crystal, space group, case, functional, remark, result
Sn2TiS2Se4, P-3m1, "chlorine at the selenium position (ClSe) (next to 3 Ti), site fraction 1/16", PBEsol+SOC, doubtful, "net spin moment of the cell 0.362 μB; largest spin moment on one atom 0.102 μB; largest orbital moment on one atom, in size 0.000 μB"
V2MgO4, I41/amd, "cadmium at the vanadium position (Cd(V)), site fraction 1/8", HISS, -, net spin moment of the cell 1 μB; largest spin moment on one atom 1.673 μB
Co3IrZr2, R-3m, "neutral vacancy on the iridium sublattice (VIr), 24 atoms per supercell", GGA-PBEsol, doubtful, net spin moment of the cell 0.076 μB; largest spin moment on one atom 0.015 μB; spin polarisation near the Fermi level -8.06 %
wurtzite-derived MgGeN2, -, "gallium at the germanium position (GaGe), site fraction 1/8", BLYP, "doubtful: the moment doesn't fit the electron count, so bands are partly filled on this k-mesh", net spin moment of the cell 0.803 μB; largest spin moment on one atom 0.154 μB
InNaK2Sb2, Cmce, "lead at the indium position (PbIn), site fraction 1/4", r²SCAN, "doubtful: the moment doesn't fit the electron count, so bands are partly filled on this k-mesh", net spin moment of the cell 0.834 μB; largest spin moment on one atom 0.099 μB
AlGa4P2Sb3, Cm, "selenium at the phosphorus position (SeP) (next to 1 Al and 3 Ga), site fraction 1/6", TM, doubtful, net spin moment of the cell 0.371 μB; largest spin moment on one atom 0.036 μB
V2TiBaO8, C2/m, "nitrogen at the oxygen position (N(O)) (site 1 of 3), site fraction 1/32", r2SCAN+rVV10, -, net spin moment of the cell 1 μB; largest spin moment on one atom 0.618 μB
InAu6Cr, P4/mmm, "iron at the chromium position (FeCr), site fraction 1/4", r²SCAN, not the ground state, net spin moment of the cell 15.93 μB; largest spin moment on one atom 4.008 μB
PtCa2O4, Pbam, "fluorine at the oxygen position (FO) (next to 2 Pt), site fraction 1/16", r²SCAN, -, net spin moment of the cell 1 μB; largest spin moment on one atom 0.488 μB
Ni2InTaO6, R3, "Se substituting for O (site 1 of 2), 1 in 24", GGA-PBEsol, -, net spin moment of the cell 0.000 μB; largest spin moment on one atom 1.418 μB
RuKFr2F6, Fm-3m, "neutral potassium-on-francium antisite defect (KFr), 30 atoms per supercell", HSE, -, net spin moment of the cell 3 μB; largest spin moment on one atom 0.742 μB
chalcopyrite InAgSe2, -, "rhenium at the silver position (ReAg), site fraction 1/10", B1WC, "doubtful: the k-mesh, or the interpolation on it, may be too coarse", net spin moment of the cell 0.000 μB; largest spin moment on one atom 0.000 μB
VZrHf2Se8, P2/m, "neutral vacancy on the hafnium sublattice (v(Hf)) (site 2 of 2), 24 atoms per supercell", r²SCAN, "doubtful: the run may have ended in a false, metastable or unconverged electronic or spin state", net spin moment of the cell 2.255 μB
Ba2ScAsO6, Fm-3m, "N substituting for O, 1 in 24", r²SCAN, -, net spin moment of the cell 1 μB; largest spin moment on one atom 0.623 μB
FeSi2, P4/mmm, "Co substituting for Fe, 12.5% Co", r²SCAN, doubtful, net spin moment of the cell 2.655 μB
MoOBr4, I4, "chlorine at the oxygen position (ClO), site fraction 1/5", r²SCAN, -, net spin moment of the cell 1 μB; largest spin moment on one atom 0.327 μB